Simulation summary

RuHF⁻ + H dissociation channel of electron attachment to an isolated RuH2F molecule | CCSD(T)//ωB97X-D3(BJ) (remark: not checked against measurements; a species has a lower, rearranged form) | thermochemical reaction threshold ΔE(0 K): 0.38 eV
gas-phase DEA reaction e⁻ + SiH → Si + H⁻ | B2GP-PLYP-D3(BJ)//ωB97X-D3(BJ) (remark: not checked against measurements) | thermochemical reaction threshold ΔE(0 K): 2.48 eV
gas-phase dissociative ionization e⁻ + HfCp(OH)3 → Hf(OH)3 + Cp⁺ + 2 e⁻ | r2SCAN-D4//ωB97X-D3(BJ) (remark: not checked against measurements) | thermochemical reaction threshold ΔE(0 K): 12.15 eV
OH⁻ formation via Li atom loss upon electron attachment to gas-phase Li(OH) | r2SCAN-D4//ωB97X-D3(BJ) (remark: not checked against measurements) | thermochemical reaction threshold ΔE(0 K): 2.55 eV